Formula  Space group  Case  Functional  Remark  Result
Si(100)-(2×1) with one OH and one H coadsorbed on each dimer in a non-alternating arrangement along the row  -  N atom (in C6H19AlN3; bonded to 2 C and Al) of reacted Al(NMe2)3 (turned into C6H19AlN3 (with H from the slab, on O)), coverage 0.85 per nm²  r²SCAN+rVV10  the surface is metastable, as it has a lower form; other products may be lower  shortest N–C bond 1.44 Å; largest bonded N–C distance 1.45 Å; bond distance R(N–Al) 1.80 Å; vertical offset Δz from the highest non-H atom of the pre-adsorption surface 2.3 Å
amorphous phase of In-Ga-Zn-O with 1:1:2 cation stoichiometry  -  Zn atom (bonded to 4 O; 3.46 Å from the defect) at an O vacancy holding one H (charge +1; as H on metal; the missing O was bonded to 2 Ga and 1 Zn; nearest metals Ga at 1.7 Å, Zn at 2.1 Å, Ga at 2.4 Å, Zn at 3.5 Å and Zn at 3.6 Å)  HSE06 on r²SCAN geometries  such values missed their lab check; a learned potential made the glass  C_Q(⁶⁷Zn) -12.1 MHz
surface obtained by adding 4.6 S atoms per nm² to bare Cu(111)  -  recoil ejection of S from the surface, kick along the outward normal to the S atom, which has 3 S-Cu bonds to the surface and is outermost, 0.66 nm² cell at 0 K  PBEsol on r²SCAN geometries  the same calculation in r2SCAN missed its lab check on differences between elements' cohesive energies  neutral S removal energy at frozen geometry 4.96 eV
amorphous HfO2 on amorphous InGaZnO4  -  added O atom (bonded to 1 Zn at 2.00 Å, 1 Hf at 2.07 Å and 1 In at 2.13 Å; 1.1 Å into the amorphous InGaZnO4 from the interface) at interstitial O (charge -2; 1.1 Å into the amorphous InGaZnO4 from the interface) in a stack  PBEsol ΔSCF on HSE06 geometries  atoms' shifts narrowly missed their lab check; one small model of the interface; includes a wider rearrangement of the stack; atoms move off their sites  ΔBE(O 1s) vs. the interior mean of defect-free amorphous InGaZnO4 -1.43 eV; initial-state O 1s CLS vs. the mean line of the defect-free a-InGaZnO4 interior -1.34 eV; screening contribution to the O 1s binding-energy shift with respect to the average inside the a-InGaZnO4 without the defect -0.09 eV
Al2SbAs  P-4m2  O on As's site, an ordered alloy  r²SCAN+rVV10 with HSE06 band edges  this method missed its lab check on levels  ZPL for capture of a valence-band hole (initial charge state -1) 0.67 eV; reorganization energy for hole capture by the q = -1 defect 0.37 eV; average phonon energy for hole capture in charge state -1 17 meV; lower limit of the Huang-Rhys parameter for hole capture at q = -1 21.8; classical NMP hole-capture barrier (initial charge state -1) 0.06 eV
reaction TaHCp2* → TaCp2* + H* on N-terminated ε-TaN(10-11)  -  -  rev-vdW-DF2  -  Ta-H bond length in the transition state (breaking bond) 2.59 Å; absolute value of the transition-state imaginary frequency, frozen slab 486 cm-1; net charge on the adsorbate at the saddle point (Bader partitioning) -0.90 e; ΔE_ZPE‡ for the forward reaction -0.09 eV
bare Ta(110)  -  ordered monolayer of the amine C4H11N (R-NH2 → RNH2*, R = butyl), 4.35 molecules per nm², 1 per cell  rev-vdW-DF2  -  gauche defect count of the molecular tails 0 per cell; number of adsorbate–surface bonds averaged over the molecules 1 per molecule; adsorbate–substrate bond distance r(N–Ta) 2.33 Å
bare Al(111) surface  -  ordered monolayer of the thiol C2H6S (R-SH → RS* + ½ H2, R = ethyl), 3.63 molecules per nm², 1 per cell  BEEF-vdW on rev-vdW-DF2 geometries  not checked against measurements; a thicker slab binds a little more weakly  SAM formation energy per molecule vs the unfunctionalized surface and gas-phase precursor (negative if exothermic) -1.12 eV
reaction Zr(N(CH3)2)2* + H* → Zr(N(CH3)2)* + HN(CH3)2* on Al-terminated D023-ZrAl3(110)  -  -  r²SCAN+rVV10//rev-vdW-DF2  the same calculation in rev-vdW-DF2 missed its lab check; the saddle is only one stage's, and another may be higher; DFT didn't follow the whole path  activation energy relative to the separately adsorbed reactants 1.49 eV
diamond (carbon)  -  O_C-B_C, charge 0, spin 1/2, about Cs symmetry, nucleus: C with 4 C at 1.53 to 1.55 Å, 2.32 Å from the atom with the most spin, mean of 2 alike  r²SCAN on HSE06 geometries  in a test radical the isotropic part was over 25% off the all-electron value  ¹³C isotropic hyperfine parameter a_iso 45.1 MHz; dipolar part of the ¹³C hyperfine interaction, (A∥ − A_iso)/2 4.72 MHz
amorphous phase of In-Ga-Zn-O with 3:2:1 cation stoichiometry  -  O atom (bonded to 4 In; 3.89 Å from the defect) at interstitial H (charge -1; as H on metal; nearest metals In at 1.8 Å, In at 1.9 Å, In at 2.7 Å, In at 3.0 Å and Zn at 3.2 Å)  DFT-r2SCAN  such values missed their lab check; a learned potential made the glass; usually not the lowest form at this charge  ¹⁷O quadrupolar coupling constant C_Q 2.09 MHz; electric-field-gradient (EFG) asymmetry η 0.22
interstitial O in amorphous In-Ga-O with an In/Ga atomic ratio of 3/1  -  mean over sites, Fermi level at the conduction band minimum, against ½O2  DFT-HSE06  a learned potential made the glass; not checked against measurements, and a related check on crystals missed  energy required to form the defect in charge state -2 -0.31 eV
amorphous In-Ga-Zn oxide (In:Ga:Zn = 2:1:3)  -  Zn atom (bonded to 4 O; 3.27 Å from the defect) at an O vacancy (charge 0; the missing O was bonded to 1 In, 1 Ga and 1 Zn; nearest metals Ga at 1.7 Å, Zn at 1.7 Å, In at 2.2 Å, In at 3.0 Å and Zn at 3.3 Å)  LAK on r²SCAN geometries  such values missed their lab check; a learned potential made the glass  C_Q(⁶⁷Zn) 23.0 MHz
In-Zn-O in the amorphous phase (In:Zn at. ratio 2:1)  -  In atom (with a share of the trapped electrons; neighbours O at 2.13, 2.18, 2.20 and 2.23 Å; nearest metal In at 2.85 Å; 1.86 Å from the defect) at an O vacancy holding one H (charge -1; as H on metal; the missing O was bonded to 3 In; nearest metals In at 1.9 Å, In at 2.0 Å, In at 2.7 Å, Zn at 3.0 Å and Zn at 3.1 Å)  LAK on r²SCAN geometries  such values missed their lab check, which had only other elements; a learned potential made the glass; it may ionize in a larger cell; metals trap two of the electrons, and in HSE06 such forms are almost never as stable as charge +1  ¹¹⁵In C_Q -178 MHz; electric-field-gradient (EFG) asymmetry η 0.12
the reaction COH* → CO* + H* on Rh(100)  -  -  rev-vdW-DF2  not checked against measurements  ΔEr (each adsorbed species calculated separately) -0.64 eV
monoclinic zirconia  P21/c  C_O-Al_Zr, charge +2, spin 1/2, on the O site with 3 Zr at a mean 2.09 Å, about C1 symmetry, nucleus: Zr with 7 O at 2.03 to 2.36 Å, 3.41 Å from the atom with the most spin  r²SCAN on HSE06 geometries  -  ⁹¹Zr nuclear quadrupole coupling constant (NQCC) -36.6 MHz; Voronoi spin population of the atom 0.012 electrons
SiH3N(CH3)2 + In(CH3)3 → SiH2(CH3)(N(CH3)2) + InH(CH3)2 ligand-transfer reaction in the gas phase  -  -  transition-state theory with Eckart tunneling on ωB97M-V//ωB97X-D3(BJ)  not checked against measurements  log10 of the reaction efficiency k/k_coll at 100 °C in the high-pressure limit -19.5; log10 of the reaction efficiency k/k_coll at 200 °C in the high-pressure limit -16.9; log10 of the reaction efficiency k/k_coll at 300 °C in the high-pressure limit -15.2; log10 of the reaction efficiency k/k_coll at 400 °C in the high-pressure limit -13.9
Ga-Zn-O in the amorphous phase (Ga:Zn at. ratio 1:2)  -  Zn atom (bonded to 4 O; 3.38 Å from the defect) at interstitial H (charge -1; as H on metal; nearest metals Ga at 1.6 Å, Zn at 2.9 Å, Zn at 3.1 Å, Ga at 3.2 Å and Zn at 3.4 Å)  HSE06 on r²SCAN geometries  such values missed their lab check; a learned potential made the glass; usually not the lowest form at this charge  C_Q(⁶⁷Zn) 12.5 MHz
an O vacancy with added 2 F near the interface of amorphous HfO2 on amorphous SiO2 (model 2)  -  0.3 Å into the amorphous HfO2 from interface 1  DFT-r2SCAN  one site in one model; not checked against measurements  binding energy (positive if bound) relative to 2 separate atoms of interstitial F 5.5 Å into the amorphous SiO2, Fermi level at the CBM of amorphous HfO2 1.82 eV
sapphire (alumina)  -  Nb_Al center, charge +1, spin 1/2, about C1 symmetry, nucleus: O with 3 Al at 1.84 to 2.01 Å and 1 Nb at 1.99 Å, 1.99 Å from the atom with the most spin  DFT-HSE06  -  isotropic hyperfine parameter a for ¹⁷O -0.91 MHz; anisotropic ¹⁷O hyperfine coupling constant b (A∥ = a + 2b) -7.42 MHz; CQ(¹⁷O) 1.79 MHz; EFG asymmetry (Vxx − Vyy)/Vzz 0.42; Voronoi spin population of the atom 0.059 electrons; spin-up minus spin-down p occupation in the atom's PAW sphere 0.019 electrons
AlN(10-10) with one NH2 adsorbed at each top-layer Al site and one H at each top-layer N site  -  surface N atom (bonded to Al, and to Ti of the adsorbate; accepting an H bond from N; 0.1 Å below the adsorbate-free surface's top heavy atom) beside the adsorbed product of the step N-H* + TiCl4 → N-TiCl3* + HCl, coverage 1.08 per nm²  r²SCAN+rVV10  the product may have lower forms  bond distance R(N–Al) 1.79 Å; N–Ti(ads) bond length 1.70 Å; H···A contact length of the accepted hydrogen bond (D = N) 2.13 Å
W on Si's site near the interface of SiO2 on Si(001) (model 3)  -  1.4 Å into the amorphous SiO2 from interface 2, at a site bonded to 4 O  DFT-HSE06  one site in one model; one charge is only metastable; a lower electronic state wasn't relaxed; not converged with the cell's size; this method missed its lab check  +2/+1 CTL with respect to the VBM of Si -0.75 eV; EC − Et (+2/+1, Si) 1.88 eV; +2/+1 trap level above the valence band edge of amorphous SiO2 3.31 eV; (+2/+1) charge transition level below the CBM of amorphous SiO2 4.17 eV
W2C  P-31m  Ir on C's site, the lowest of the inequivalent sites  DFT-r2SCAN  -  QTAIM atomic charge q(Ir) -1.31 e; local magnetic moment on Ir 0 μB; trace of the relaxation volume tensor 14.7 Å^3; nearest Ir–W separation 2.34 Å
cubic iridium  Fm-3m  Ar–vacancy complex  PBEsol on rescaled r²SCAN geometries  not checked against measurements; the small cell strains the interstitial, raising its energy  log10 of the vacancy concentration per host atom required to trap 50% of the Ar at 100 °C -123.7; log10 of the vacancy concentration per host atom required to trap 50% of the Ar at 400 °C -68.9; log10 of the vacancy concentration per host atom required to trap 50% of the Ar at 800 °C -43.5
SiO2(101) (α-cristobalite, 4.9 single silanols/nm²)  -  band of the O-H stretch of weakly hydrogen-bonded OH bonded to Si (4 modes per cell) at the reacting site before the step O-MoOCl3* + H → O-MoOCl2* + HCl (earlier: MoOCl4 binds at O-H and loses Cl as HCl), 1.6 nm² cell  DFT-PBEsol  -  bond length averaged over the stretching bonds 0.978 Å
monoclinic cobalt monogermanide  C2/m  -  DFT-HSE06  not checked against measurements; this method has a lower state, which isn't used  Fermi surface area (both spin channels included) 25.0 Å⁻²; Fermi velocity averaged over the Fermi surface 7.03 ×10⁵ m/s; g(EF), electronic density of states per atom at the Fermi level 0.298 states/(eV atom)
the reaction SiH3CH3* → CH3* + SiH3* on Si-terminated tetragonal MoSi2(112) precovered with 3.6 (Cp) per nm²  -  1.65 nm² cell  rev-vdW-DF2  the barrier may be too high, as the path starts above the reactants' lowest state; the layer rearranges into a higher form than its reference, and a lower one may exist; the search may have missed a lower arrangement of the layer  C-Si bond length in the transition state (breaking bond) 2.15 Å; absolute value of the transition-state imaginary frequency, frozen slab 319 cm-1; net charge on the adsorbate at the saddle point (Bader partitioning) -0.26 e; ΔE_ZPE‡ for the forward reaction -0.08 eV
5-layer stack of H-MoTe2 in AbA BcB CaC BcB CaC stacking  -  sites lettered from the bottom, anions in capitals  r²SCAN+rVV10  not checked against measurements  average electrostatic potential at the atoms of layer 5 relative to those of layer 4 (layers numbered from the bottom) -55.2 mV; Δne transferred upwards from layer 4 to layer 5 1.65 ×10¹² cm⁻²
lanthanum- and hydrogen-doped tetragonal ZrO2 (space group P42/nmc) with La on 3.12% of the cation sites and H on 1.56% of the anion sites  -  stress-free, one quasi-random Zr31LaO63H cell  DFT-r2SCAN  the same calculation in r2SCAN+rVV10 missed its lab check  ΔE relative to the polar Pca2_1 phase 34.6 meV per formula unit
HZO  Pc  Cr_Hf center, net spin 3 μB at charge -1 and 4 μB at charge -2  DFT-r2SCAN  from an extrapolated curve; such values missed their lab check  Franck–Condon relaxation energy in charge state -2 after a vertical transition from charge state -1 1.03 eV; Huang–Rhys factor S for relaxation in charge state -2 from the geometry of charge state -1 27
GaSb (F-43m) with C on 1.56% of the Sb sites (2.7×10²⁰ cm⁻³)  -  periodic array of neutral dopants, at the undoped r2SCAN+rVV10 lattice, no spin-orbit coupling  LAK on r²SCAN geometries  the same calculation in HSE06 missed its lab check  calculated Eg(doped) − Eg(undoped), taken between host-like band edges -0.116 eV
O vacancy near the amorphous SiO2/β-Ga2O3(-201) interface  -  2.9 Å into the β-Ga2O3 from interface 1, total charge 0, reaction: the O vacancy + H2 → 2 H on its cations  DFT-r2SCAN  one path at one site in one model; not checked against measurements  energy change from the isolated neutral site and gaseous H2 to the initial state 0.39 eV; saddle-point energy relative to the neutral site and H2 at infinite separation 0.77 eV; energy of the final state with respect to the neutral site plus free H2 -0.64 eV